Formula & Case & Functional & Remark & Shortest W-Si distance (adsorbate W, surface Si) [Å] & Shortest Cl-Si distance (adsorbate Cl, surface Si) [Å] & Maximum W–Cl bond distance in the adsorbate [Å] \\
\hline
WCl5 adsorbed on Si-terminated tetragonal WSi2(112) precovered with 7.2 H per nm² & 1.24 nm² cell & rev-vdW-DF2 & the layer rearranges into a higher form than its reference, and a lower one may exist & 2.68 & 2.23 & 2.49 \\